Cu$_{6}$ZrWS$_{8}$ [F$\bar{4}$3m] by HSE => calculated band gap 2.2 eV
Pd2F5 [C2221] by r²SCAN => largest atomic magnetic moment 1.31 μ_B, saturation magnetization 0.00 T
PNCl$_{2}$ [Ama2] by HSE => calculated direct gap E$_{g}$^dir 5.26 eV
CaRu$_{2}$Os$_{2}$B$_{4}$ [P$\bar{4}$m2] by GGA-PBE => bulk modulus K 238 GPa
Ba2BiNbO6 [Cmc21] by GGA-PBE => mass per unit volume 5.45 g/cm^3, cohesive energy per atom 5.68 eV/atom
Mg3PN [Pm-3m] by r²SCAN => E$_{f}$ -0.9 eV/atom
Rb$_{3}$Mo$_{7}$S$_{14}$F$_{3}$ [P$\bar{1}$] by r2SCAN+rVV10, harmonic => lowest zone-center optical phonon frequency from r2SCAN (imaginary modes shown as negative) 5 cm⁻¹, frequency of the top phonon branch at Γ at the r2SCAN level, ignoring LO-TO splitting 475 cm⁻¹, r2SCAN frequency of the softest cell-doubling mode (imaginary shown as negative) 3 cm⁻¹, r2SCAN most negative phonon frequency (0 if no imaginary modes) 0 cm⁻¹, highest frequency in the r²SCAN phonon dispersion 475 cm⁻¹, r²SCAN mean phonon frequency 257 cm⁻¹
RbSrF$_{3}$ [R$\bar{3}$] by HSE => calculated direct gap E$_{g}$^dir 8.02 eV
ZrNbIr$_{2}$Sn$_{2}$(0001) slab [R3m] by r²SCAN => γ$_{surf}$ 1.6 J/m²
Cs$_{2}$Ni$_{3}$Sn$_{7}$ [P6/mmm] by r²SCAN => E$_{f}$ -0.2 eV/atom
Li$_{2}$SO$_{4}$ [I$\bar{4}$2m] by r2SCANh => net spin moment 0.0 μ_B/atom
K$_{2}$NaCoCl$_{6}$ [R$\bar{3}$] by r2SCAN+rVV10 => net spin moment 0.0 μ_B/atom